{"formula": "alpha-trisilicon tetranitride", "case": "Y-for-Si substitution, substitutional on Wyckoff letter c (multiplicity 6), nitrogen coordination number 4, mean neighbour distance 1.74 Å", "xc": "DD-RSH-CAM", "r_min(Y–N), charge state q = -3 [Å]": 2.10, "off-center distance of the Y dopant, charge state -3 [Å]": 0.25}